ordered AlP0.6As0.4 (#119), Si-on-Al substitution (next to 4 As), site fraction 1/25 by BLYP+D3 (remark: doubtful: it includes the strain energy of another functional's geometry) => substitution energy E_sub 2.43 eV
Pd4GeSi3 (R3), As substituting for Ge, 1 in 4 by PET-OMAD-S (machine-learned potential) => substitution energy E_sub 0.46 eV
Hf3TiO8 (Fmm2), Ta substituting for Hf (8-fold site), 1 in 6 by MACE-MPA-0 (machine-learned potential) => substitution energy E_sub 2.16 eV
Nb4CN2 (#119), P-on-N substitution (site 2 of 2), site fraction 1/10 by r2SCAN meta-GGA => substitution energy E_sub 2.88 eV
Ga4Al3BN4As4 (#156), Se-on-As substitution (next to 3 Al and 1 Ga), site fraction 1/8 by GGA-PBEsol => substitution energy E_sub -0.81 eV
InGaAlAs3 (indium gallium aluminum arsenide) (#8), Sn-on-Ga substitution (site 2 of 2), site fraction 1/6 by DFT-LDA => substitution energy E_sub 1.22 eV
Mo6IrPt intermetallic (#200), Cu-on-Pt substitution, site fraction 1/4 by GGA-PBEsol => substitution energy E_sub 0.87 eV
SnC3O8 (C2), Ge substituting for C (site 2 of 2), 1 in 6 by MACE-MPA-0 (machine-learned potential) => substitution energy E_sub -2.64 eV
ordered In0.5Al0.5N (#160), Zn-on-In substitution, site fraction 1/7 by r2SCAN meta-GGA => substitution energy E_sub 0.91 eV
CuGaTe2 (copper gallium telluride) (#160), Pd-on-Cu substitution, site fraction 1/7 by GGA-PBEsol => substitution energy E_sub -0.05 eV
tetragonal CuZr2, Zn-on-Cu substitution, site fraction 1/9 by DFT-LDA (remark: doubtful: it includes the strain energy of another functional's geometry) => substitution energy E_sub -0.18 eV
D019 MgCd3 (P63/mmc), Ag substituting for Cd, 1 in 18 by GGA-PBEsol (remark: doubtful) => substitution energy E_sub -0.18 eV
Ni4AuCuSn2 intermetallic (#166), Li-on-Ni substitution (next to 3 Au, 1 Cu, 6 Ni and 4 Sn), site fraction 1/16 by GGA-PBEsol => substitution energy E_sub -0.63 eV
CdZnSiO4 (#24), N-on-O substitution (site 2 of 2), site fraction 1/16 by SevenNet-0+D3(BJ) (machine-learned potential) => substitution energy E_sub 4.64 eV
ordered Li0.8Na0.2F (#139), Cd-on-Li substitution (site 1 of 2), site fraction 1/20 by DFT-LDA (remark: doubtful: it includes the strain energy of another functional's geometry) => substitution energy E_sub 5.99 eV
Be4TeO7 (#216), Sb-on-Be substitution, site fraction 1/16 by GGA-PBE => substitution energy E_sub 8.17 eV
thortveitite-type Mg2As2O7 (C2/m), P substituting for As, 1 in 6 by DFT-LDA (remark: doubtful: it includes the strain energy of another functional's geometry) => substitution energy E_sub -4.04 eV
ordered AlAs0.5Sb0.5 (#115), Te-on-As substitution, site fraction 1/8 by GGA-PBEsol => substitution energy E_sub 0.89 eV
WNb3 intermetallic (#47), Ta-on-Nb substitution (site 2 of 3), -0.8% biaxial strain in the (100) plane (cubic {110}), 1 in 24 substituted by PET-OMat-S (machine-learned potential) => substitution energy E_sub 0.01 eV
CuMnO2 (copper manganese oxide) (#12), Mg-on-Mn substitution, site fraction 1/9 by DFT-LDA (remark: not the ground state; doubtful: it includes the strain energy of another functional's geometry) => substitution energy E_sub -3.54 eV
TiSn3S6Se2 (#8), As-on-Se substitution (next to 2 Sn and 1 Ti), site fraction 1/4 by GGA-PBEsol => substitution energy E_sub 1.66 eV
ordered MoS0.25Se1.75 (#156), Al-on-Mo substitution (site 2 of 4), site fraction 1/12 by rev-vdW-DF2 (remark: doubtful) => substitution energy E_sub 2.75 eV
monoclinic ZrO2 (P21/c), F substituting for O (3-fold site), 1 in 16 by SevenNet-l3i5 (machine-learned potential) => substitution energy E_sub 0.41 eV
ordered AlSe0.75S0.25 (#156), Ge-on-Al substitution (site 3 of 4), site fraction 1/16 by r2SCAN+D3(BJ) (remark: doubtful) => substitution energy E_sub 2.03 eV